Q: What does GGA-PBEsol give for InB4Sb5 (Cm)?
A: The heat of formation is 0.41 eV/atom.

Task: estimate the HSE06 hybrid DFT result for an isolated sheet of NiClI (+2.4% biaxial strain in its plane) (remark: doubtful).
Answer: ionization energy 5.93 eV

Q: What does r2SCAN meta-GGA give for hcp Rh (P63/mmc) (at 6 GPa)?
A: The DOS within ~0.2 eV of E_F is 1.578 states/eV per atom and the average Fermi velocity is 4.011 10⁵ m/s.

Q: What does DFT-LDA give for FeNiB2 (No. 31) (+1% biaxial strain in the (001) plane)?
A: The average volume per atom is 7.6 A^3/atom.

Q: What does GGA-PBEsol give for Mn2Ni4MgSi (No. 166)?
A: The crystallographic density D_x is 7.022 g/cc, the ⟨d_NN⟩ is 2.398 Å, the cell length a is 4.042 Å, the cell parameter along the c axis is 19.91 Å and the Mg-site bond length averaged over the 14 nearest neighbours is 2.676 Å.

Task: estimate the PET-MAD-S 1.6 (machine-learned potential) result for LiPb (Fdd2).
Answer: heat of formation -0.25 eV/atom
Experiment gives LiPb (β-brass type, Pm-3m) a formation enthalpy of -61.2 kJ/mol (298 K).

Q: What does rSCAN give for TaWS3Se (P3m1)?
A: The DOS within ~0.2 eV of E_F is 0.403 states/eV per atom.

Q: What does r2SCAN+D3(BJ) give for CuSnO2 (P4mm) (-1.2% biaxial strain in the (001) plane) (remark: doubtful)?
A: The DOS within ~0.2 eV of E_F is 0.223 states/eV per atom.